Compound, Symmetry, Case, Theory, Remark, Result, measured
orthorhombic MgP2, #33, "Se_P center (site 2 of 2), substituted fraction x = 1/16", HSE06 hybrid DFT, -, calculated widest gap near the Fermi level 1.072 eV; calculated gap between filled and empty levels 0.000 eV, -
TeAs2, P-3m1, "neutral Te vacancy (3-fold site), 63-atom cell", r2SCAN0, -, calculated widest gap near the Fermi level 0.731 eV; calculated gap between filled and empty levels 0.731 eV, -
tetragonal spinel GeCu2O4, -, "Ir_Cu center, substituted fraction x = 1/8", r2SCAN0, doubtful: it relaxed to a cell whose proportions differ from the given one's by over 8%, calculated widest gap near the Fermi level 3.280 eV; calculated gap between filled and empty levels 3.280 eV; net spin moment of the cell 0.000 μB; largest spin moment on one atom 0.805 μB, -
4H-zinc sulfide, #186, "Be_Zn center (site 1 of 2), substituted fraction x = 1/16", HSE06 hybrid DFT, -, calculated widest gap near the Fermi level 3.449 eV; calculated gap between filled and empty levels 3.449 eV, "undoped ZnS (4H, P63mc): band gap 3.85 eV"
wurtzite magnesium selenide, #186, "Ir_Mg center, substituted fraction x = 1/36", mBEEF, -, calculated widest gap near the Fermi level 1.217 eV; calculated gap between filled and empty levels 1.217 eV, "undoped MgSe (zinc blende, F-43m): band gap 4.05 eV (300 K)"
orthorhombic yttrium sulfide (Y2S3), #62, -, HSE12s, -, calculated widest gap near the Fermi level 1.436 eV; calculated gap between filled and empty levels 1.436 eV, "Y2S3 (monoclinic, P21/m): band gap 2.58 eV"
triclinic La3SbO3, #2, -, HSE06 hybrid DFT, -, calculated widest gap near the Fermi level 1.327 eV; calculated gap between filled and empty levels 1.327 eV, -
monoclinic silver carbonate, -, "Sn_Ag center, substituted fraction x = 1/12", MS-B86bl, -, calculated widest gap near the Fermi level 0.658 eV; calculated gap between filled and empty levels 0.000 eV, "undoped Ag2CO3 (monoclinic, P21/m): band gap 2.5 eV"